Computed values

crystal	case	method	remark	result
bare Re(0001)	ordered monolayer of the carboxylic acid C9H18O2 (R-COOH → RCOO* + ½ H2, R = octyl), 5.08 molecules per nm², 1 per cell	BEEF-vdW on rev-vdW-DF2 geometries	this kind of calculation missed its lab check; such changes were mostly too negative	change in work function on coating -1.67 eV
pristine (110) facet of rutile-type SnO<sub>2</sub>	surface O atom (bonded to 2 Sn, and to Mo of the adsorbate; 0.2 Å above the adsorbate-free surface's top heavy atom) beside reacted MoF6 (split into F5Mo (on O and Sn) and F (on Sn)), adsorption density 0.78 nm⁻²	r²SCAN ΔSCF on r²SCAN+rVV10 geometries	its lab check passed, but had no case like this; other products may be lower	initial-state part of the O 1s shift (relative to the substrate's own line) 1.56 eV